DFT results

Q: What does HSE give for YLaPdCu in F-43m, #216?
A: The elastic stiffness coefficient c44 is 16.58 GPa, the ν (Hill average) is 0.362, the longitudinal acoustic velocity (polycrystalline average) is 3.706 km/s, the transverse elastic wave velocity in the polycrystal is 1.726 km/s and the Debye temperature (elastic) is 202.6 K.

Q: What does WC give for BaPbSn2F8 in Imm2, #44 (remark: doubtful: it includes the strain energy of another functional's geometry)?
A: The BaSnF4–PbSnF4 mixing energy (Amm2 endmembers as reference) is 1.920 meV atom⁻¹.

Q: What does GGA-PBEsol give for GeSi5C5Sn in P3m1, #156 (+1.6% biaxial (0001) strain at constant perpendicular cell length)?
A: The softest optical mode frequency at q = 0 (negative if unstable) is 69.73 cm^-1.

Task: estimate the PET-MAD-S 1.6 (machine-learned potential) result for ZrWSn2Se8 in C2/m, #12.
Answer: G_Hill 20.21 GPa, E_Hill 50.40 GPa, maximum phonon frequency at Γ (simulation cell) 241.5 cm^-1, ν (Hill average) 0.247, longitudinal acoustic velocity (polycrystalline average) 3.185 km/s and transverse elastic wave velocity in the polycrystal 1.846 km/s

Task: estimate the SevenNet-0 (machine-learned potential) result for RhAl3 in Cmcm, #63.
Answer: volume per atom 15 Å³ per atom

Task: estimate the r²SCAN result for V6Pd2CuAu in Amm2, #38 (under uniaxial strain of -1% in the [001] direction).
Answer: softest optical mode frequency at q = 0 (negative if unstable) 74.23 cm^-1

Q: What does GGA-PBEsol give for Rb2K2Au4SeS3 in Imm2, #44?
A: The electron effective mass is 0.40 m₀.

Q: What does GGA-PBEsol give for Rb2K2Sr3CaSb4 in Fmm2, #42?
A: The longitudinal acoustic velocity (polycrystalline average) is 2.758 km/s, the transverse elastic wave velocity in the polycrystal is 1.466 km/s and the Debye temperature (elastic) is 139.7 K.

Task: estimate the r²SCAN result for Zr4Mo4Al3Ga in Amm2, #38.
Answer: computed VBM–CBM gap 0.0 eV

Task: estimate the PET-OMat-S (machine-learned potential) result for Zn2GeSiAs4 in I-42m, #121.
Answer: softest optical mode frequency at q = 0 (negative if unstable) 80.30 cm^-1, average lattice thermal conductivity at room temperature 16.14 W/(m·K), lattice thermal conductivity perpendicular to the c axis at room temperature 17.13 W/(m·K), lattice thermal conductivity in the c direction at room temperature 14.14 W/(m·K) and mean κ_lat of the monoisotopic crystal at room temperature 16.71 W/(m·K)

Q: What does HSE give for NaMoTl2F6 in Fm-3m?
A: The total magnetic moment per atom is 0.3 μB/atom.

Q: What does HISS give for ZnGa2O4 in Imma, #74?
A: The electron effective mass is 0.30 m₀.

Task: estimate the MACE-MPA-0 (machine-learned potential) result for Ga2AlB2P5 in Cm, #8.
Answer: volume per atom 17 Å³ per atom

Q: What does GGA-PBEsol give for BeAg2GeSe4 in I-42m?
A: The G_Hill is 20.09 GPa, the E_Hill is 54.37 GPa, the elastic stiffness coefficient c11 is 71.11 GPa, the elastic stiffness coefficient c12 is 52.41 GPa, the elastic stiffness coefficient c13 is 54.53 GPa and the elastic stiffness coefficient c33 is 100.1 GPa.

Task: estimate the GGA-PBEsol result for ScAl4Sb5 in I-4, #82 (remark: doubtful).
Answer: electron effective mass 0.63 m₀

Task: estimate the HSE result for LiPdH in P4/mmm, #123.
Answer: formation energy from the elements -0.5 eV/atom

Task: estimate the HSE06+D3 result for GeIBr2 in C2/m, #12 (under 2 GPa).
Answer: softest optical mode frequency at q = 0 (negative if unstable) 20.93 cm^-1

Q: What does HSE give for Ba3P2O8 in R-3m (+6.75% shear strain between [1-100] and [11-20])?
A: The computed direct gap E_g,dir is 7.043 eV.

Q: What does HSE give for W2Al in I4/mmm?
A: The softest optical mode frequency at q = 0 (negative if unstable) is 133.5 cm^-1.

Task: estimate the LAK result for FeNi7 in Fm-3m, #225.
Answer: total magnetic moment per atom 1.0 μB/atom

Task: estimate the LDA result for Y2Ag2Se3S in Cm, #8.
Answer: m_h* (harmonic average over directions) 0.363 m₀ and YAgS2–YAgSe2 mixing energy (C2/m endmembers as reference) 3.601 meV atom⁻¹

Task: estimate the HSE06+BSE result for PbNb2O6 in C2/m, #12.
Answer: binding energy of the lowest zero-momentum exciton 0.510 eV, excitation energy of the lowest-lying bright excitonic state 3.488 eV and n(589 nm) with excitonic effects 2.367
Experiment gives PbNb2O6 (changbaiite (trigonal), R3m) a refractive index of 2.485 (at 589 nm, along c).

Task: estimate the r²SCAN result for In3GaP2Sb2 in C2, #5 (+3% biaxial (100) strain at constant perpendicular cell length).
Answer: mean distance to the closest neighbouring atom 2.580 Å, minimum first-shell distance around Ga 2.441 Å and maximum first-shell bond length around gallium 2.718 Å

Q: What does HSE give for InGaAl2N4 in C2/m, #12 (under 4 GPa)?
A: The volume per atom is 9 Å³ per atom.